With RPBE//rev-vdW-DF2, we obtain for the reaction SiBr4* → SiBr3* + Br* on Si-terminated tetragonal WSi2(112) an apparent activation energy relative to the gas-phase reactant of 0.67 eV.

Calculations on the reaction Al(CH3)2(Cp)* → Al(CH3)(Cp)* + CH3* on Al-terminated Al3Ti(110) with harmonic transition-state theory on r²SCAN+rVV10//rev-vdW-DF2 (remark: the same calculation in rev-vdW-DF2 missed its lab check on barriers; no saddle was found on the path; a reactant or product has no intact minimum) yield a common logarithm of the rate constant of the back reaction in s⁻¹ per site, at 300 °C and unit coverages of 11.9.

With ωB97M-V//ωB97X-D3(BJ), we obtain for gaseous SiMe(OH) (name: hydroxo(methyl)silicon) a cation relaxation energy (E_relaxed − E_neutral geometry) of -0.37 eV.

Calculations on the oxidative addition Ni(CO)3(g) + H2(g) → NiH2(CO)3(g) with CCSD(T)//ωB97X-D3(BJ) (remark: the same calculation in ωB97M-V missed its lab check on activation energies; a large T1 diagnostic; its basis overbinds saddles with such heavy atoms, so the barrier is probably too low) yield an enthalpy change at 298 K from the separated reactants to the singlet activated complex of step 2 of 2 of 134.7 kJ/mol.

With LAK, we obtain for Al2Y in Fd-3m (r2SCAN structure) a G/A (ballistic) across (001) of 0.406 ×10¹⁵ S/m², a G/A (ballistic) across (110) of 0.414 ×10¹⁵ S/m² and a G/A (ballistic) across (111) of 0.410 ×10¹⁵ S/m².

Calculations on wurtzite GaN co-doped with Li (12.5% of cation sites) and Hf (25% of cation sites) (stress-free, one quasi-random Ga30Hf12Li6N48 cell, single domain) with LDA (remark: not checked against measurements) yield a 33 component of the piezoelectric stress tensor e of 2.88 C/m2, a 31 component of the piezoelectric stress tensor e of -0.57 C/m2, a 15 component of the piezoelectric stress tensor e of -0.22 C/m2 and a substrate-clamped piezoelectric coefficient (e31,f) of -2.47 C/m2.

With scalar-relativistic PBE0, we obtain for an isolated pair of neutral Cd and Te atoms (lowest electronic state found, relative to the separate atoms) (remark: not checked against measurements) a pair interaction energy at an interatomic distance of 2.4 Å of -0.610 eV and a pair interaction energy at an interatomic distance of 2.6 Å of -0.712 eV.

With r²SCAN on r²SCAN+rVV10 geometries, we obtain for F-doped 180° (010) domain wall (F on the O site) in the polar orthorhombic Pca2_1 phase of HfO2 (with the tetragonal pattern kept and the polar layers in register, charge +1, defect at (0.25, 0.25, 0.25) of the non-polar parent's cell, 4-fold O site, one defect per 53 Å² of wall, wall moving with oxygen staying in its cation tetrahedron) (remark: not checked against measurements) a ΔE‡ for motion of the undefected domain wall, same area of wall of 0.282 eV.

Calculations on the ionization of [MoOF3(OH)(H2O)] in water to its conjugate base [MoO2F3(H2O)]⁻ and H⁺ with PBE0-D3(BJ)/SMD//B3LYP-D4 with no outer waters and a literature proton hydration energy (remark: the same calculation in ωB97M-V/SMD missed its lab check; the method's mean absolute error on like measurements is 4.1 log units) yield a pKa value at 25 °C of -6.2.

Calculations on an O atom (bonded to 2 In and 2 Zn; 3.53 Å from the defect) at an O vacancy (charge 0; the missing O was bonded to 3 In and 1 Zn; nearest metals Zn at 1.9 Å, In at 2.1 Å, In at 2.2 Å, In at 2.7 Å and Zn at 3.3 Å) in In-Zn-O in the amorphous phase (In:Zn at. ratio 1:1) with r²SCAN (remark: not checked against measurements; a learned potential made the glass; the structure isn't a minimum in HSE06; it may ionize in a larger cell; with the core hole its sign may differ) yield an O 1s XPS binding energy shift (initial-state approximation) referenced to the mean of all O sites in the defect-free film of 0.12 eV and an O 1s BE shift (initial state only, same atom, defective minus pristine) of 0.03 eV.

With r²SCAN + Landauer transport, we obtain for interstitial O at the (112)[1-10] symmetric tilt grain boundary in C11b MoSi2 (1.22 solute atoms per nm²) (remark: this method missed its lab check on pure metals' clean boundaries; may not be converged; sensitive to the cell, as the crystal has few channels) a RA_doped − RA_clean of 10.2 fΩ m², an ASR (area-specific resistance) of 25.1 fΩ m², an average probability of electron reflection of 76.5 % and a conductance per area from the Landauer formula of 0.03052 ×10¹⁵ S/m².

With HSE06, we obtain for P on Hf's site in monoclinic HfO2 in P21/c (charge 0, spin 1/2, about C1 symmetry, nucleus: Hf with 7 O at 2.03 to 2.23 Å, 3.44 Å from the atom with the most spin) (remark: this charge is never the stable one) a N↑ − N↓ in the atom's Voronoi cell of 0.008 electrons, a p contribution to the site's PAW-sphere spin magnetisation of 0.001 electrons and a d-orbital spin population in the atom's PAW sphere of 0.007 electrons.